r2SCAN ΔSCF on HSE06 geometries run on layer of (100)-oriented o-Hf0.5Zr0.5O2 with an amorphous SiO2 underlayer, Zr atom (bonded to 7 O at 2.09 to 2.32 Å; 3.8 Å from the defect's centre; 3.6 Å into the orthorhombic Hf0.5Zr0.5O2 from the interface) at interstitial H (charge +1; 2.2 Å into the orthorhombic Hf0.5Zr0.5O2 from the interface) in a stack (remark: atoms' shifts narrowly missed their lab check; one small model of the interface; the alloy is an ordered stand-in) finished: core-level Zr 3d binding-energy shift (relative to the mean line inside the orthorhombic Hf0.5Zr0.5O2 without the defect) = 0.17 eV
PBEsol ΔSCF on r2SCAN geometries run on (010)-oriented monoclinic ZrO2 between two (001)-oriented TiN electrodes with O added at an areal density of 5.5 nm⁻², Zr atom (bonded to 8 O at 2.08 to 2.51 Å; 2.1 Å from the defect's centre; 3.1 Å into the monoclinic ZrO2(010) from the electrode's outer plane) at an O vacancy (2.0 Å into the monoclinic ZrO2(010) from the electrode's outer plane) in a stack (remark: atoms' shifts narrowly missed their lab check; one small model of the interface; includes a wider rearrangement of the stack; atoms move off their sites; the defect has rebonded away from its first site; a final state screened by an electron from the metal, up to 1 eV under the poorly screened one; the shift's zero is unsure by a few tenths of an eV) finished: Zr 3d core-level shift relative to the mean binding energy 3 to 5.5 Å from the metal in defect-free monoclinic ZrO2(010) = 0.13 eV, initial-state contribution to the Zr 3d core-level shift relative to the average line 3 to 5.5 Å from the metal in defect-free monoclinic ZrO2(010) = 0.43 eV, screening part of the Zr 3d XPS chemical shift, measured from the mean line position 3–5.5 Å away from the metal in (010)-oriented monoclinic ZrO2 with the defect absent = -0.30 eV
HSE06 ΔSCF on r2SCAN geometries run on HfZrO4 (hafnium zirconium oxide) in Pc, monoclinic, W replacing Hf, polar orthorhombic phase, Hf and Zr in alternate (001) planes, charge +2, atom: Zr with 7 O at 2.12 to 2.26 Å, 3.7 Å from the defect (remark: such values missed their lab check, which had only other elements) finished: Zr 3d core-electron binding energy shift (ΔCEBE) relative to the pristine lattice = 0.45 eV
r2SCAN ΔSCF run on monoclinic ZrO2 in P2_1/c, monoclinic, Al-vacancy pair (Al_Zr–v_O), charge +1, on the O site with 3 Zr at 2.05 to 2.16 Å, atom: Zr with 6 O at 2.04 to 2.22 Å, 2.3 Å from the defect (remark: such values missed their lab check, which had only other elements) finished: Zr 3d core-electron binding energy shift (ΔCEBE) relative to the pristine lattice = 0.33 eV, Zr 3d BE shift due to initial-state effects, relative to the perfect lattice = 0.33 eV, final-state term of the Zr 3d CLS (referenced to the defect-free bulk) = 0.00 eV